Computed values

intermediate in the aqueous cleavage of the Sc-N bond of Sc(OH)2(H2O)-NHSc(OH)2(H2O) (a cluster model of ScN) by HF with H3O⁺, 3 further explicit waters, etchant at 1 mol/L, its parts already together, a path on which the metal first binds the new group; at this point: with the bond whole and a new group other than water on the metal by B3LYP-D4/C-PCM -> length of the Sc–N bond to the leaving group 2.165 Å, scandium–fluorine distance in the new bond 1.919 Å, angle between the newly bound group and the leaving group at the reaction center 101 degrees
adsorbate-free Mo(110), C atom (bonded to 2 H, N and C; one of 2 alike) of intact adsorbed SiMe3(NEt2), at a coverage of 0.89/nm² by r2SCAN+rVV10 -> shortest C–H bond 1.10 Å, C-H bond length (max) 1.11 Å, bond length d(C-N) 1.49 Å, bond length d(C-C) 1.51 Å, height h above the top non-H atom of the adsorbate-free slab 3.0 Å
loss of one H atom from adsorbed NHNH to the Cu(111) surface, leaving NHN* and H* by harmonic transition-state theory on r2SCAN+rVV10//rev-vdW-DF2 (remark: the same calculation in rev-vdW-DF2 missed its lab check on barriers) -> lg(k_fwd/s⁻¹) at 200 °C 1.5, lg(k_fwd/s⁻¹) at 300 °C 3.6, lg(k_fwd/s⁻¹) at 400 °C 5.0, 300 °C reverse rate constant per site at unit coverages, log10(k/s⁻¹) 5.4, common logarithm of the reaction probability per molecule striking the surface from the gas at 300 °C -1.9
bare amorphous InGaZnO4, surface Zn atom (bonded to 3 O, and to N of the adsorbate; 1.5 Å below the adsorbate-free surface's top heavy atom) beside intact adsorbed ZrCp(NMe2)3, coverage 0.86 per nm² by r2SCAN ΔSCF on r2SCAN+rVV10 geometries (remark: its lab check passed, but had no case like this; one small patch, and a learned potential made the glass; at best metastable, as a reacted form is lower) -> Zn 2p3/2 chemical shift referenced to the substrate's own Zn 2p3/2 line -0.02 eV, initial-state part of BE(Zn 2p3/2) − BE(substrate Zn 2p3/2) 0.13 eV, Zn 2p3/2 final-state shift vs. the substrate line -0.15 eV